Simulation summary

Q: What does r2SCAN meta-GGA give for interstitial C atom at the asymmetric Σ75 interface joining (3 -4 0) and (2 -11 10) faces of fcc Rh grains, 52.2° misorientation (site ranked 45 of 141 from the most stable by a learned potential, 0.92 solute atoms per nm²) (remark: not checked against measurements)?
A: The segregation energy relative to the most stable bulk Rh site (negative = bound) is -0.22 eV.